Task: estimate the r2SCAN result for Ni₃PdPtY in Imma, No. 74.
Answer: density of states within about 0.4 eV of the Fermi level 0.975 states/eV per atom

Q: What does HSE06 give for InPt₂Zr in P4₂/mmc, No. 131?
A: The density of states within about 0.4 eV of the Fermi level is 0.455 states/eV per atom.

Task: estimate the TM result for Fe₃Ir₃Pd in Cmcm, No. 63 (3 GPa).
Answer: density of states within about 0.4 eV of the Fermi level 1.003 states/eV per atom and largest spin moment on one atom 2.741 μB

Q: What does PBEsol give for V3Nb3Ge2Si in P-62m (spins alternating (0001) planes)?
A: The density of states within about 0.4 eV of the Fermi level is 1.006 states/eV per atom, the largest spin moment on one atom is 0.000 μB and the energy relative to the ferromagnetic start is 13.33 meV per V atom.

Q: What does r2SCAN give for Mo₂Ta in P6₃/mmc, No. 194?
A: The density of states within about 0.4 eV of the Fermi level is 0.899 states/eV per atom.

Q: What does BEEF-vdW give for Co₄Ge₄NbTi₂ in Immm, No. 71 (+0.75% equibiaxial strain in (010))?
A: The density of states within about 0.4 eV of the Fermi level is 0.773 states/eV per atom.

Q: What does LDA give for Ag₅AuSn₆ in P-3m1, No. 164 (using the AuCu₅Sn₆ cell parameters)?
A: The density of states within about 0.4 eV of the Fermi level is 0.289 states/eV per atom.

Task: estimate the PBEsol result for Cu₉FeTi₂ in P4/mmm, No. 123 (using the Ti₂FeNi₉ cell parameters).
Answer: density of states within about 0.4 eV of the Fermi level 1.289 states/eV per atom, spin polarisation near the Fermi level -26.05 % and largest spin moment on one atom 2.397 μB

Q: What does PBEsol give for La8Pt2Se2TeS3 in C2/m (-0.75% biaxial strain in the (100) plane)?
A: The density of states within about 0.4 eV of the Fermi level is 0.636 states/eV per atom, the energy relative to the unstrained cell is 1.615 meV/atom and the mean in-plane stress, positive in tension is -1.408 GPa.

Q: What does vdW-DF2 give for Nb₆Pt₇ in R-3m, No. 166?
A: The density of states within about 0.4 eV of the Fermi level is 0.903 states/eV per atom.

Task: estimate the r²SCAN+D3(BJ) result for SSeV in Cm, No. 8 (AFM, alternating (010) planes).
Answer: density of states within about 0.4 eV of the Fermi level 0.512 states/eV per atom, largest spin moment on one atom 0.522 μB and energy relative to the ferromagnetic start 101.7 meV per V atom

Task: estimate the vdW-DF2 result for Al3B5N5Sb3 in P3m1.
Answer: density of states within about 0.4 eV of the Fermi level 0.347 states/eV per atom

Q: What does HSE06 give for Au₆In₅ in C2/m, No. 12?
A: The density of states within about 0.4 eV of the Fermi level is 0.285 states/eV per atom.

Task: estimate the PBEsol result for Y2Zn17 in R-3m.
Answer: density of states within about 0.4 eV of the Fermi level 0.237 states/eV per atom

Task: estimate the r²SCAN+SOC result for As₃PSi₄Ta₂V₂ in I4mm, No. 107.
Answer: density of states within about 0.4 eV of the Fermi level 0.243 states/eV per atom

Q: What does r²SCAN+D4 give for Au₆Ba₂InTl₅ in Pm, No. 6?
A: The density of states within about 0.4 eV of the Fermi level is 0.375 states/eV per atom.

Task: estimate the HSE06 result for Ag₆Au₃BiSn₂ in P3m1, No. 156.
Answer: density of states within about 0.4 eV of the Fermi level 0.269 states/eV per atom

Task: estimate the HSE06 result for GeTa in Cmmm, No. 65.
Answer: density of states within about 0.4 eV of the Fermi level 0.638 states/eV per atom

Q: What does r²SCAN+rVV10 give for AgNi₄Se₈ in F-43m, No. 216 ([111] axis strained uniaxially by +0.8%)?
A: The density of states within about 0.4 eV of the Fermi level is 0.540 states/eV per atom, the energy relative to the unstrained cell is 0.243 meV/atom and the uniaxial stress, positive in tension is 0.503 GPa.

Q: What does r²SCAN+D3(BJ)-ATM+SOC give for C10H6Br2AgCl4N2 in P-1 (at 1 GPa) (remark: doubtful: the average over energy may be far from the value at the Fermi level itself, and can even change the other way)?
A: The density of states within about 0.4 eV of the Fermi level is 0.113 states/eV per atom.

Task: estimate the LDA result for Sn₂Ti in Fddd, No. 70.
Answer: density of states within about 0.4 eV of the Fermi level 0.739 states/eV per atom

Task: estimate the r2SCAN result for MgZn2Se3 in P-3m1.
Answer: density of states within about 0.4 eV of the Fermi level 0.192 states/eV per atom

Task: estimate the HSE06 result for Ni₁₃Pd₂ in P-1, No. 2 (using the Pd₂Cu₁₃ cell parameters).
Answer: density of states within about 0.4 eV of the Fermi level 0.319 states/eV per atom, spin polarisation near the Fermi level -27.13 % and largest spin moment on one atom 1.117 μB

Q: What does LAK give for FeGa in Pm-3m, No. 221 (remark: doubtful: it relaxed to a cell whose proportions differ from the given one's by over 8%)?
A: The density of states within about 0.4 eV of the Fermi level is 0.580 states/eV per atom, the spin polarisation near the Fermi level is -53.43 % and the largest spin moment on one atom is 2.767 μB.

Q: What does BEEF-vdW give for Ag₂GaLa₄Zn in R3m, No. 160 (R3m ordered phase, 25% dissimilar pairs)?
A: The density of states within about 0.4 eV of the Fermi level is 1.046 states/eV per atom.

Task: estimate the r2SCAN result for Pd₁₅Pt in P-6m2, No. 187 (using the PtAu₁₅ cell parameters).
Answer: density of states within about 0.4 eV of the Fermi level 2.111 states/eV per atom

Q: What does TM give for Bi₃O₂Pb₇ in I4/mmm, No. 139 (remark: doubtful)?
A: The density of states within about 0.4 eV of the Fermi level is 0.329 states/eV per atom.

Q: What does SCAN give for AuBiPb in Fddd, No. 70?
A: The density of states within about 0.4 eV of the Fermi level is 0.407 states/eV per atom.

Task: estimate the LDA result for CoCuO₄ in I4₁md, No. 109 (4 GPa).
Answer: density of states within about 0.4 eV of the Fermi level 0.766 states/eV per atom, spin polarisation near the Fermi level -10.13 % and largest spin moment on one atom 0.860 μB

Q: What does LDA give for ordered MnGa₀.₂₅Al₀.₇₅ in Pmmm, No. 47 (ferromagnetic configuration)?
A: The density of states within about 0.4 eV of the Fermi level is 0.656 states/eV per atom, the spin polarisation near the Fermi level is -27.47 % and the largest spin moment on one atom is 2.341 μB.

Q: What does PBEsol give for Cd5CrNi2O8 in P4/mmm?
A: The density of states within about 0.4 eV of the Fermi level is 0.397 states/eV per atom, the spin polarisation near the Fermi level is -20.17 %, the shear modulus (Hill average) is 38.77 GPa, the Young's modulus (Hill average) is 106.8 GPa, the elastic constant C11 is 243.8 GPa and the elastic constant C12 is 156.9 GPa.

Q: What does vdW-DF-cx give for Zr4Co3NiSi4 in Pm (+0.75% shear strain between [010] and [001])?
A: The density of states within about 0.4 eV of the Fermi level is 0.698 states/eV per atom.